Simulation summary

(10-10) α-quartz SiO<sub>2</sub> bearing 7.6 vicinal OH groups per nm², etch step (*O)3Si(OH) + H2O(g) + H2O(g) → (*O)2Si(OH)2 + *OH + H2O(g) (H2O breaking the Si-O back bond, with a second H2O as the proton's relay), 1.31 nm² cell by HSE06-D3(BJ)//r²SCAN+rVV10 with a CCSD(T) cluster correction (remark: r2SCAN+rVV10 missed its lab check on barriers; a better way to the gas may need less; a lower path may exist) → overall energy barrier (largest increase from any state to a subsequent one, including desorption) 3.13 eV
homogeneous gas-phase protolytic reaction between BI<sub>2</sub>CH<sub>3</sub> and HI producing BI<sub>3</sub> and CH<sub>4</sub> by ωB97X-D3(BJ) → entropy of reaction at 298 K and 1 bar -25.3 J/(mol K), ΔZPVE from reactants to products 7.9 kJ/mol
hafnon (hafnium silicate), aluminum incorporated on the silicon sublattice complexed with titanium incorporated on the hafnium sublattice, charge +1, spin 1, about C1 symmetry, nucleus: Hf with 8 O at 2.05 to 2.29 Å, 2.2 Å from the atom with the most spin by HSE06 (remark: hardly checked against measurements for such a metal; the isotropic part lacks core polarization) → ¹⁷⁷Hf Fermi contact hyperfine interaction -7.05 MHz, ¹⁷⁷Hf dipolar HFC A<sub>dip</sub> (A∥ = A<sub>iso</sub> + 2A_dip) -0.39 MHz
gallium nitride, cadmium incorporated on the gallium sublattice complexed with a nitrogen monovacancy, charge +1, spin 1/2, about Cs symmetry by r²SCAN on HSE06 geometries (remark: this charge is never the stable one) → total spin population on the Cd atoms 0.16 electrons, total spin population on the Ga atoms 0.43 electrons, total spin population on the N atoms 0.40 electrons
amorphous In-Ga-Zn oxide (In:Ga:Zn = 1:2:1), O atom (neighbours Ga at 1.85 Å (which has 4 O), Zn at 1.92 Å (4 O), In at 2.06 Å (4 O); 3.04 Å from the defect) at an O vacancy holding one H (charge +1; as H on metal; the missing O was bonded to 1 In, 1 Ga and 1 Zn; nearest metals Zn at 2.0 Å, Ga at 2.0 Å, In at 2.9 Å, Ga at 3.1 Å and Ga at 3.2 Å) by HSE06 ΔSCF on r²SCAN geometries (remark: not checked against measurements; a learned potential made the glass; without the cell's charged background, about 0.2 eV higher per unit of positive charge) → oxygen 1s core-level binding energy minus its mean value in the film without defects 0.67 eV
gaseous ZnS, name: zinc monosulfide by binary-encounter-Bethe (BEB) theory on G0W0 levels//ωB97X-D3(BJ) (remark: not checked against measurements) → electron-impact TICS at 10 eV 0.652 Å², electron-impact TICS at 12 eV 1.71 Å², electron-impact TICS at 15 eV 3.22 Å², electron-impact TICS at 20 eV 4.99 Å², electron-impact TICS at 30 eV 7.09 Å², electron-impact TICS at 50 eV 8.27 Å²
cubic ordered AlSb<sub>0.125</sub>As<sub>0.875</sub> [#216], argon interstitial, an ordered alloy, with the pure elements as reservoirs by r²SCAN with HSE06 band edges (remark: a lower state may be missing; not checked against measurements) → defect formation enthalpy with the Fermi energy at midgap 4.20 eV, equilibrium charge state for a mid-gap Fermi level 0.00 e
clean β-Ga<sub>2</sub>O<sub>3</sub> (010) surface, ordered monolayer of the carboxylic acid C19H38O2 (R-COOH → RCOO* + H*, R = octadecyl, H* on a surface anion), 4.37 molecules per nm², 3 per cell by r²SCAN+rVV10 on rev-vdW-DF2 geometries (remark: this kind of calculation missed its lab check; such changes were mostly too negative) → surface-dipole contribution to the work function change on coating (vacuum-level step, no band bending) -1.07 eV
bare hexagonal La2O3(0001), O atom (in CHO2; bonded to C, and to 2 La of the surface) of reacted HCOOH (split into CHO2 (on La) and H (on O)), coverage 0.83 per nm² by HSE06 ΔSCF on r²SCAN+rVV10 geometries (remark: its lab check passed, but had no case like this; the substrate's O line converged slowly; other products may be lower; a little less sure, as it converged slowly) → XPS chemical shift of O 1s from the substrate component 3.20 eV
an extra Ni atom in amorphous Y2Si2O7, mean over cells' lowest sites by PBEsol on r²SCAN geometries (remark: not checked against measurements; a learned potential made the glass) → ε(3+/2+) − E<sub>v</sub> 0.50 eV, ε(2+/1+) − E<sub>v</sub> 1.53 eV, ε(1+/0) − E<sub>v</sub> 2.25 eV, acceptor ionization energy (0/1−) 3.24 eV
amorphous InGaZnO4 with 6.9 OH per nm², gain peak (mostly the O-H stretch of OH bonded to two Zn) in the infrared difference spectrum (after less before, reacting groups only, field normal to the surface, 20 cm-1 line width) of the step O-H* + O-SiH2(NHtBu)* → (O)2SiH2* + tBuNH2 (earlier: SiH2(NHtBu)2 binds at O-H and loses NHtBu as tBuNH2), 1.2 nm² cell by r²SCAN+rVV10 (remark: such values missed their lab check in r2SCAN+rVV10; one small patch, and a learned potential made the glass; the product may have lower forms) → ω<sub>harm</sub> 3769 cm^-1
tetragonal zirconium silicate [#141], phosphorus incorporated on the silicon sublattice complexed with phosphorus incorporated on the silicon sublattice, charge +1, spin 1/2, about Cs symmetry, nucleus: Si with 4 O at 1.61 to 1.63 Å, 3.65 Å from the atom with the most spin, mean of 2 alike by DD-PBE0 on HSE06 geometries (remark: this charge is never the stable one) → local spin population from Voronoi analysis 0.005 electrons
amorphous Al2O3 with 7.2 F per nm², ligand transfer F* + SiBr4 → Br* + SiFBr3, which hands Br to a top Al atom (originally bonded to 2 O and 2 F), 1.11 nm² cell by transition-state theory on rev-vdW-DF2//r²SCAN+rVV10 (remark: r2SCAN+rVV10 missed its lab check on barriers; one patch of a glass that a learned potential made; the surface is metastable, as it has a lower form) → log10 r (r in s⁻¹ per free site) from the gas phase at 1 Torr, 150 °C -2.4, log10 r (r in s⁻¹ per free site) from the gas phase at 1 Torr, 250 °C -1.9, log10 r (r in s⁻¹ per free site) from the gas phase at 1 Torr, 350 °C -1.5, base-10 logarithm of the forward rate constant in s⁻¹ at 150 °C, with the adsorbed state as the initial state 3.7, base-10 logarithm of the forward rate constant in s⁻¹ at 250 °C, with the adsorbed state as the initial state 5.2, base-10 logarithm of the forward rate constant in s⁻¹ at 350 °C, with the adsorbed state as the initial state 6.3
reaction SiF<sub>3</sub>-OSn(OH)<sub>3</sub> + OH⁻ (aqueous Si–O cleavage, Sn silicate cluster model), 3 further explicit waters, etchant at 1 mol/L, associative path by r²SCAN-D4/SMD//B3LYP-D4 (remark: this method missed its lab check; in ωB97M-V/SMD it lies below a neighboring minimum, so is no barrier from that side; includes the metal's uptake of water; the metal may hold too few waters; forms with a further bridge, which can be much lower, were left out) → G(TS4) − G(separated reactants) for H transfer at 25 °C -117.2 kJ/mol
vapor-phase ligand metathesis of WBr5 with Al(C2H5)3 giving W(C2H5)Br4 and Al(C2H5)2Br by ωB97X-D3(BJ) → entropy of reaction at 298 K and 1 bar -8.2 J/(mol K), ΔZPVE from reactants to products 5.1 kJ/mol
non-crystalline In-Zn oxide of metal composition In:Zn = 2:1, O atom (bonded to 3 In and 1 Zn; 3.83 Å from the defect) at an O vacancy holding one H (charge -1; as H on metal; the missing O was bonded to 3 In and 1 Zn; nearest metals In at 1.9 Å, In at 2.1 Å, In at 2.6 Å, Zn at 2.7 Å and In at 2.9 Å) by r2SCAN (remark: not checked against measurements; a learned potential made the glass; it may ionize in a larger cell; metals trap two of the electrons, and in HSE06 such forms are almost never as stable as charge +1; without the cell's charged background, about 0.2 eV higher per unit of positive charge; with the core hole its sign may differ) → initial-state oxygen 1s core-electron binding energy minus its mean value in the film without defects 0.13 eV, defect-induced initial-state shift in the O 1s binding energy of the same atom 0.16 eV